tetragonal Fe4Ni3Pd2Pt (space group P4mm) | GGA-PBEsol | electronic density of states near the Fermi level (within about 0.2 eV) 0.845 states/eV per atom | spin polarization near EF -46.77 % | GH 92.15 GPa | Hill-averaged Young's modulus 241.8 GPa | elastic stiffness c11 389.9 GPa | elastic stiffness c12 90.01 GPa
orthorhombic C4NbZr3 (space group Cmmm), B substitutional on C (next to 2 Nb and 4 Zr), 4.17% B | r²SCAN | length of lattice vector a 6.591 Å | lattice constant b 9.304 Å | unit-cell edge length c 3.289 Å | mean distance between the dopant and its 6 nearest neighbours 2.357 Å | ΔV/V (per-atom volumes) 0.443 %
CuGe2Sr2, (010)-oriented slab, about 9 Å thick (on the ordered crystal's own axes), with La for the outermost Sr | r²SCAN | work function 3.1 eV
TiFe2Al5 (space group I4/mmm), (100) surface, 9.8 Å film | GGA-PBEsol | total magnetic moment per atom 0.4 μ_B/atom
monoclinic N3Y2Zr2 (space group C2/m) | PET-OMat-S (machine-learned potential) | bulk modulus 142 GPa
KGaSb4 (space group Pnma), Al substituting for Ga, 1 in 8 | r²SCAN0 | theoretical largest spacing between adjacent energy levels near the Fermi level 1.582 eV | theoretical E_LUMO − E_HOMO 1.582 eV
Hf2S7Se3Zr3, two-dimensional (2D) nanosheet | vdW-DF-C09 | CBM depth below vacuum 5.3 eV
hexagonal AlGdPd (space group P-62m) | PBEsol+SOC | total magnetic moment per atom 2.4 μ_B/atom